Simulation summary

crystal; symmetry; case; theory; remark; result
reaction Ru(Me-amd)2(CO)2* → Ru(Me-amd)2(CO)* + CO* on Ru(10-15) precovered with 10.6 B per nm²; -; 1.69 nm² cell, Me-amd: N,N'-dimethylacetamidinate; harmonic transition-state theory on rev-vdW-DF2; "this method missed its lab check on clean surfaces' barriers; the surface itself rearranges; a bond is so stretched that an adsorbate may be little more than its pieces; the barrier may be far too high, as the path may not begin at the reactant's lowest pose; the saddle has no imaginary mode on a rigid slab; the search may have missed a lower arrangement of the layer; may be too fast, as any rise to the separated fragments isn't counted"; "log10 of the forward rate constant in s⁻¹ (200 °C) 8.9; log10 of the forward rate constant in s⁻¹ (300 °C) 9.5; log10 of the forward rate constant in s⁻¹ (400 °C) 9.9"
single Re adatom on the Hf(0001) surface; -; -; r2SCAN+rVV10; "this method missed its lab check on barriers; the program warned about an electronic state; the slab's magnetism may be an artefact"; hopping diffusion barrier in the easiest direction 0.157 eV
CHCHCHCHCCHCH* → CHCHCCHCH* + C2H2* on Rh(100); -; -; rev-vdW-DF2; this method missed its lab check; activation barrier from the adsorbed reactant 0.88 eV
amorphous InGaZnO4; -; "Ga atom (bonded to 4 O; 3.45 Å from the defect) at an O vacancy holding one H (charge -1; as H on metal; the missing O was bonded to 2 Ga and 1 Zn; nearest metals Ga at 1.5 Å, Ga at 1.5 Å, Zn at 2.0 Å, Zn at 3.8 Å and In at 3.8 Å)"; LAK on r2SCAN geometries; "such values missed their lab check; a learned potential made the glass; metals trap two of the electrons, and in HSE06 such forms are almost never as stable as charge +1"; quadrupole coupling C_Q of ⁷¹Ga 10.4 MHz
beta-Si3N4; P6_3/m; mercury-for-silicon substitution, charge -1, spin 1/2, about Cs symmetry, nucleus: Si with 4 N at 1.69 to 1.73 Å, 1.69 Å from the atom with the most spin; HSE06 hybrid DFT; -; "net spin on the atom (in its Voronoi cell) 0.006 electrons; net s spin on the atom (in its PAW sphere) -0.001 electrons; net p spin on the atom (in its PAW sphere) -0.001 electrons; net d spin on the atom (in its PAW sphere) 0.006 electrons"
gaseous WO2(NMe2); -; name: (dimethylamido)dioxotungsten; G0W0@ωB97X-D3(BJ)//ωB97X-D3(BJ); not checked against measurements; binding energy of occupied level 19 (counted from the highest, with levels of like energy grouped) 28.7 eV
amorphous phase of In-Ga-Zn-O with 2:1:2 cation stoichiometry; -; "Ga atom (bonded to 4 O; 3.90 Å from the defect) at interstitial H (charge +1; as a hydroxyl; nearest metals In at 2.6 Å, Zn at 2.7 Å, In at 2.7 Å, Ga at 2.7 Å and In at 3.0 Å)"; r2SCAN meta-GGA; "not checked against measurements; a learned potential made the glass; without the cell's charged background, about 0.2 eV higher per unit of positive charge; with the core hole its sign may differ"; "initial-state Ga 1s binding-energy shift (relative to its element's mean in the defect-free film) 0.14 eV; initial-state Ga 1s binding-energy shift (relative to the same atom without the defect) 0.01 eV"
crystalline BAs (F-43m) containing 6.25 Ge_As impurities per hundred As sites (2.3×10²¹ cm⁻³); -; periodic array of neutral dopants, at the undoped r2SCAN lattice, no spin-orbit coupling; HSE06 on r2SCAN geometries; not checked against measurements; Fermi level below the valence band edge (undoped host with as many holes in jellium) 0.612 eV
diamond-cubic Ge; Fd-3m; As on Ge's site next to P on Ge's site, net spin 0 μB at charge +2 and 1 μB at charge +1; DD-r2SCAN; "the pair isn't bound at some charges; from an extrapolated curve; such values missed their lab check"; "relaxation energy (charge +1, from the geometry of charge +2) 0.22 eV; Huang Rhys factor (charge +1, from the geometry of charge +2) 15"
amorphous CaMgSi2O6; -; reaction Si-O + NH3 → Si-NH2 + H-O of one molecule with one Si-O bond, at one 1.7 Å bond picked for a low transition state, with the attacked Si bonded to 5 O, and the leaving O to 2 Si at an angle of 126° to the bond; transition-state theory on r2SCAN+rVV10; "not checked against measurements; a learned potential made the glass; other bonds change too; the search is unsure in glasses with a metal; includes the molecule's move from another atom, where it may react more easily; rough, as the saddle's unstable mode wasn't resolved; no tunnelling or back reaction"; "log10 of the rate constant in s⁻¹ (once the molecule is beside the bond, 400 °C) 8.5; log10 of the rate constant in s⁻¹ (once the molecule is beside the bond, 900 °C) 10.3"
an O vacancy with added Cl near the interface of amorphous Al2O3 on amorphous SiO2; -; 1.2 Å into the amorphous Al2O3 from interface 1; HISS; "one site in one model; a metastable level in HSE06; includes a wider rearrangement of the stack; the same calculation in HSE06 missed its lab check"; "transition level above valence band of amorphous Al2O3 (+1/0) 5.41 eV; transition level above valence band of amorphous Al2O3 (0/-1) 5.22 eV"
reaction MoH2Cp2* → MoH2(Cp)* + (Cp)* on Mo(110) precovered with 11.4 NH per nm²; -; 1.75 nm² cell; harmonic transition-state theory on r2SCAN+rVV10//rev-vdW-DF2; "the same calculation in rev-vdW-DF2 missed its lab check on clean surfaces' barriers; it may split as it lands; may be too fast, as any rise to the separated fragments isn't counted"; "log10 of the forward rate constant in s⁻¹ (200 °C) -6.6; log10 of the forward rate constant in s⁻¹ (300 °C) -3.3; log10 of the forward rate constant in s⁻¹ (400 °C) -0.9"
4H-SiC; -; silicon-on-carbon antisite defect paired with fluorine at an interstitial site, 4H polytype, charge 0, spin 1/2, on the hexagonal site of C, about Cs symmetry, nucleus: Si with 3 C at 1.84 to 1.86 Å and 1 Si at 2.24 Å, 2.24 Å from the atom with the most spin; HSE06 hybrid DFT; this charge is never the stable one; "net spin on the atom (in its Voronoi cell) 0.220 electrons; net s spin on the atom (in its PAW sphere) 0.013 electrons; net p spin on the atom (in its PAW sphere) 0.108 electrons; net d spin on the atom (in its PAW sphere) 0.015 electrons"
a free-standing (111) film of 5 cation layers cut from monoclinic (P21/c) HfO2; -; with 3 HCl taken up on each face per 49 Å² cell; r2SCAN+rVV10; not checked against measurements; "mean cation Bader charge in cation layer 1 (counted from the surface, mean of both faces) 2.63 e; mean cation Bader charge in cation layer 2 (counted from the surface, mean of both faces) 2.65 e; mean cation Bader charge in cation layer 3 (counted from the surface, mean of both faces) 2.66 e"
alpha-Al2O3; -; carbon-for-aluminum substitution paired with a lanthanum-for-aluminum substitution, charge +2, spin 1/2, about C1 symmetry, nucleus: Al with 6 O at 1.84 to 1.97 Å, 3.75 Å from the atom with the most spin; DD-PBE0 on HSE06 geometries; the isotropic part lacks core polarization; "isotropic ²⁷Al hyperfine coupling a 13.7 MHz; axial ²⁷Al hyperfine coupling b (A∥ = a + 2b) 4.80 MHz"
α-quartz GeO2; P3121; Al on Ge's site next to P on Ge's site, charge 0; r2SCAN meta-GGA; -; "Bader charge of Ge (one atom 4.1 Å from the defect's centre) 2.51 e; Bader charge of Ge (one atom 4.5 Å from the defect's centre) 2.54 e"
bare Nb(110) following iodine adsorption, 9.8 × 10¹⁴ cm⁻² I added; -; 0.92 nm² cell; r2SCAN+rVV10; a rebuilt layer, which a real surface needn't reach; "mean Bader charge before the modification (lifted surface Nb bonded to 5 I of the added atoms) -0.10 e; mean Bader charge after the modification (lifted surface Nb bonded to 5 I of the added atoms) 0.97 e; mean length of the intact back bonds to Nb before the modification (lifted surface Nb bonded to 5 I of the added atoms) 2.840 Å; mean length of the intact back bonds to Nb after the modification (lifted surface Nb bonded to 5 I of the added atoms) 3.053 Å"
amorphous In2O3; -; "O atom (neighbours In at 2.11 Å (which has 5 O), In at 2.19 Å (6 O), In at 2.31 Å (6 O), In at 2.34 Å (6 O), In at 2.62 Å (6 O); 2.44 Å from the defect) at an O vacancy (charge +2; the missing O was bonded to 3 In; nearest metals In at 2.2 Å, In at 2.3 Å, In at 2.4 Å, In at 3.1 Å and In at 3.2 Å)"; LAK with a full core hole on r2SCAN geometries; "such values missed their lab check; a learned potential made the glass"; "shift of the onset of the O K-edge absorption (relative to the same atom without the defect) -0.04 eV; shift of the centroid of the O K-edge absorption (relative to the same atom without the defect) -0.28 eV"
Fe-doped 2H-WS2 (P63/mmc) with 4.17% of W sites substituted (7.7×10²⁰ cm⁻³); -; bulk layered crystal, periodic array of neutral dopants, at the undoped r2SCAN+rVV10 lattice, site symmetry -6m2, no spin-orbit coupling; LAK on r2SCAN+rVV10 geometries; "not checked against measurements; another form is close in energy, and other methods may prefer it"; "shift on doping of the lowest level into which the conduction band edge splits (minority spin) -0.190 eV; spectral weight of the lowest level into which the conduction band edge splits (minority spin) 10 %; shift on doping of the second-lowest level into which the conduction band edge splits (minority spin) -0.009 eV; spectral weight of the second-lowest level into which the conduction band edge splits (minority spin) 78 %; shift on doping of the third-lowest level into which the conduction band edge splits (minority spin) 0.082 eV; spectral weight of the third-lowest level into which the conduction band edge splits (minority spin) 7 %"
the reaction SiH2I2* → SiHI2* + H* on Si-terminated MnP-type RhSi(011) (axes b < a < c) precovered with 10.1 F per nm²; -; 1.58 nm² cell; rev-vdW-DF2; "this method missed its lab check on clean surfaces' barriers; the surface itself rearranges; the layer rearranges into a lower form than its reference; the layer has a lower arrangement that the search missed; the barrier may be too high, as the path starts above the reactants' lowest state; counts from the reactant's rearranged layer; the top may be too high, as its layer is in a higher form than the reactant's; may include a further rebuilding of the surface"; activation barrier from the adsorbed reactant 2.24 eV
amorphous In-Ga oxide (In:Ga = 1:2); -; "O atom (bonded to 3 In; 2.98 Å from the defect) at interstitial H (charge -1; as a hydroxyl; nearest metals In at 2.5 Å, In at 2.5 Å, In at 2.5 Å, Ga at 2.9 Å and Ga at 3.1 Å)"; r2SCAN meta-GGA; "such values missed their lab check; a learned potential made the glass; metals trap two of the electrons, and in HSE06 such forms are almost never as stable as charge +1; includes a lasting rearrangement of the glass"; "quadrupole coupling C_Q of ¹⁷O 5.02 MHz; field-gradient asymmetry η 0.13"
rutile SnO2; P42/mnm; Al on Sn's site next to Nb on Sn's site, in its lowest form at each charge; HSE06 hybrid DFT; "the supercell may bias an open shell's anisotropy; not checked against measurements"; "transition level above the valence band top at a hydrostatic volume change of -1.5% (+1/0) 0.361 eV; transition level above the valence band top at a hydrostatic volume change of +1.5% (+1/0) 0.406 eV; transition level above the valence band top at -2% biaxial strain in the (001) plane (+1/0) 0.357 eV; transition level above the valence band top at +2% biaxial strain in the (001) plane (+1/0) 0.420 eV; transition level above the valence band top at -1% strain under uniaxial stress along [100] (+1/0) 0.383 eV; transition level above the valence band top at +1% strain under uniaxial stress along [100] (+1/0) 0.388 eV"
cubic Ta; Im-3m; Cu randomly substituted for Ta, 6.0 per 100 lattice sites; LDA on PBEsol geometries; -; density of states at the Fermi level 1.1 states/(eV atom)
pristine (010) facet of β-phase Ga2O3; -; "C atom (in C2H5Zn; bonded to 3 H and C) of reacted ZnEt2 (split into C2H5Zn (on Ga and O) and C2H5 (on Ga)), coverage 0.73 per nm²"; r2SCAN on r2SCAN+rVV10 geometries; "the surface is metastable, as it has a lower form; other products may be lower"; "Bader charge of C (ground state) -0.04 e; Bader charge of C (with the core hole, counting its charge) -1.10 e; adsorbate's gain of Bader electrons with the core hole (which overstates the charge transfer) 0.20"